crystal, symmetry, case, theory, remark, result
rs-GaN with 25 cation% Dy, -, "stress-free, one quasi-random Ga36Dy12N48 cell", HSE06 on r²SCAN+rVV10 geometries, this method missed its lab check; 4f levels left out, theoretical band gap (counting any defect levels) 2.60 eV
CoSi2, Fm-3m, "free-standing 1.84 nm thick (111) film, 18 atomic layers, both faces Si-terminated and cut 0.77 Å above the next Co layer, with 8.2 O atoms/nm² adsorbed in an ordered layer on the top face, 300 K, current along [10-1]", r²SCAN, not checked against measurements, ballistic conductance per width 17.2 G₀/nm; ballistic conductance per cross-sectional area 0.724 ×10¹⁵ S/m²; ratio to the bulk's ballistic conductance per area 0.906; ratio to the bulk's conductivity (at the same constant relaxation time) 0.651; ratio to the clean film's ballistic conductance (along the same crystal direction) 0.885
hydroxylated α-cristobalite SiO2(101) with 4.9 single silanols per nm², -, "reaction O-Hf(C5H5)2Cl* + H2O → O-Hf(C5H5)2(OH)* + HCl (co-reactant's ligand exchange; following O-H* + HfCp2Cl2 → O-Hf(C5H5)2Cl* + HCl; the grafted Hf is bonded to one O of the surface), 1.63 nm² cell", ωB97M-V//r²SCAN+rVV10, not checked against measurements, "adsorption energy before reaction (negative if bound) -0.64 eV; reaction energy (from the separated reactants to the separated products) 0.57 eV; reaction energy (from the separated reactants to the adsorbed products, before desorption) 0.45 eV; desorption energy of the gaseous product 0.12 eV"
Al substituting for Hf paired with an O vacancy at the 180° domain wall on (010) in polar orthorhombic (Pca2₁) HfO2, -, "with the tetragonal pattern kept and the polar layers in register, charge +1, defect at (0, 0, 0) and (0.25, -0.25, 0.25) of the non-polar parent's cell, 3-fold O site, one defect per 53 Å² of wall", HSE06 on r²SCAN+rVV10 geometries, "not checked against measurements; the defect partly reverses its neighbours; uncorrected for its images' field, which can attract the wall", size of its energy difference between the two domains 0.607 eV
rutile titanium dioxide, -, Sc atom occupying a Ti lattice site, DD-RSH-CAM, less sure for a partly filled d or f shell; this method missed its lab check, transition level above valence band (+1/-1) 0.66 eV; transition level below conduction band (+1/-1) 3.42 eV
clean TiN(100), -, "tetrakis(dimethylamido)zirconium adsorbed on a full inhibitor layer of bis(dimethylamino)dimethylsilane (bound by SiMe2(NMe2)2 → SiC4H12N* + C2H6N*; 1.1 per nm²), less one molecule per cell,, 1.78 nm² cell", optB88-vdW//r²SCAN+rVV10, not checked against measurements; its electronic state is in doubt, molecular adsorption energy (negative if bound) -3.05 eV
Sc-substituted wurtzite AlN (33.3% cation-site substitution), -, "(0001) film at +3% biaxial strain, one quasi-random Al32Sc16N48 cell, uniform polarization reversal through the layered hexagonal structure", r²SCAN, -, spontaneous polarization (half the charge switched along c) 88.4 μC/cm²
IGZO (InGaZnO4), "P2/m, no. 10", "Na hopping between interstitial positions, with its cations ordered, path: the lowest for long-range travel along one line, charge +1", r²SCAN, a rival form or path lies close; not checked against measurements, migration volume (positive if pressure raises the barrier) 5.7 Å³; slope of the migration barrier with tensile biaxial strain in the (001) plane 57 meV/%; slope of the migration barrier with tensile strain under uniaxial stress along [100] -41 meV/%
amorphous In-Ga-Zn oxide (In:Ga:Zn = 2:2:1), -, "O atom (bonded to 1 In, 1 Ga and 1 Zn; 2.51 Å from the defect) at interstitial H (charge +1; as a hydroxyl; nearest metals Zn at 2.3 Å, In at 2.5 Å, Zn at 2.6 Å, In at 2.6 Å and In at 2.8 Å)", r²SCAN, "not checked against measurements; a learned potential made the glass; without the cell's charged background, about 0.2 eV higher per unit of positive charge; with the core hole its sign may differ", initial-state O 1s binding-energy shift (relative to its element's mean in the defect-free film) -0.07 eV; initial-state O 1s binding-energy shift (relative to the same atom without the defect) 0.02 eV
"HfO2 in the polar orthorhombic Pca2_1 structure with Y replacing 12.5% and Ti replacing 6.25% of the cations, charge-balanced by vacancies on 3.12% of the O sites", -, "stress-free, one quasi-random Hf26Y4Ti2O62 cell, single domain, axis 1 the long one and 3 along the polarization as counted from fluorite", r²SCAN, not checked against measurements; the polar phase is strongly distorted, elastic constant C44 77 GPa; elastic constant C55 68 GPa; elastic constant C66 91 GPa
an isolated pair of neutral V and Ru atoms, -, "lowest electronic state found, classical scattering by the repulsive part of the potential, by centre-of-mass energy", scalar-relativistic LDA, not checked against measurements, momentum-transfer cross section (at 100 eV) 3.48 Å²; momentum-transfer cross section (at 300 eV) 2.31 Å²; momentum-transfer cross section (at 1000 eV) 1.34 Å²; momentum-transfer cross section (at 3000 eV) 0.694 Å²
wurtzite ZnO, P63mc, "Se on O's site, charge +1, spin 1/2, about C1 symmetry, nucleus: O with 4 Zn at 1.93 to 2.02 Å, 3.21 Å from the atom with the most spin", HSE06, -, isotropic ¹⁷O hyperfine coupling a -15.6 MHz; axial ¹⁷O hyperfine coupling b (A∥ = a + 2b) -14.5 MHz; quadrupole coupling eQVzz/h of ¹⁷O -1.13 MHz; field-gradient asymmetry η 0.74; net spin on the atom (in its Voronoi cell) 0.086 electrons; net s spin on the atom (in its PAW sphere) 0.003 electrons